Calculated properties

Crystal, Space group, Case, Method, Result
scandium oxysulfide, "P6₃/mmc, hexagonal", "gap: HSE06, wavelength: 589, thickness: 500", r2SCAN, calculated EP at the smallest direct gap 0.00 eV
weberite-type La₃TaO₇, -, -, r2SCAN, elastic shear modulus 72 GPa; Young's modulus 183 GPa
Al1 Cl6 Cs2 Li1, "Fm3̄m, cubic", -, r2SCAN+rVV10, average volume per atom 25 Å³/atom
N1 Na1 Sn1, "P6₃mc, hexagonal", -, r2SCAN, calculated EP at the smallest direct gap 2.66 eV; calculated offset of the absorption edge above Eg 0.51 eV
Be1 Ge1 O4 Pb1, "R3, rhombohedral", -, r2SCAN, calculated VBM–CBM gap 4.5 eV
Cs4Th3O8, C2/m, -, r2SCAN, calculated minimum direct energy gap 2.85 eV
K1 P3 Rb1, "Fmmm, orthorhombic", -, r2SCAN+rVV10, theoretical density 2.43 g cm⁻³; formation energy ΔEcp relative to the most competing phases 0 meV per atom; atomization energy per atom 3.04 eV per atom
cesium tellurite, "P321, trigonal", -, r2SCAN, theoretical density 4.59 g cm⁻³; formation energy ΔEcp relative to the most competing phases -121 meV per atom; atomization energy per atom 3.64 eV per atom